First-principles data

Q: What does MS-B86bl give for the (10-10) RhSn surface (space group P63/mmc, #194) (10.1 Å film)?
A: The work function is 4.1 eV.

Task: estimate the DFT-HSE06 result for the (11-20) PtNiAgAl3 surface (space group P3m1, #156) (4.3 Å film).
Answer: work function 4.5 eV

Q: What does WC give for the (100) SrPt2GaAl surface (space group I-4m2, #119) (8.4 Å film)?
A: The work function is 3.3 eV.

Q: What does vdW-DF-cx give for the (10-10) Mg2Ag3In surface (space group P-3m1, #164) (4.1 Å film)?
A: The work function is 3.3 eV.

Q: What does DFT-PBEsol give for the (11-20) GdGa2 surface (space group P6/mmm, #191) (4.2 Å film)?
A: The work function is 4.0 eV.

Q: What does DFT-PBEsol give for the (100) YbFe4Ge2 surface (space group P42/mnm, #136) (7.1 Å film)?
A: The work function is 4.5 eV.

Task: estimate the DFT-r2SCAN result for a (001) film of MoPt2 (about 12 Å thick).
Answer: work function 5.5 eV

Task: estimate the DFT-r2SCAN result for the (100) Ni2AgSn surface (space group Ama2, #40) (6.6 Å film).
Answer: work function 4.6 eV